DFT results

crystal  space group  theory  elastic Debye temperature θD [K]
Cu3S2Sc3Se4  Cm  hybrid DFT (HSE06)  314.3
Nb2Ta  Cmmm  DFT (PBEsol)  259.9
Rh3Cu  R-3m  DFT (PBEsol)  466.8
Ni3Fe2Cu3  Cmmm  EAM (force field)  384.4
AcI2O4Sr2Y  Amm2  DFT (PBEsol)  186.1
BaCa3F8O6W2  P1  PET-OMAD-S (machine-learned potential)  239.9
AgPSe  Pnma  DFT (PBEsol)  206.6
SiV5  Cmmm  DFT (PBEsol)  458.5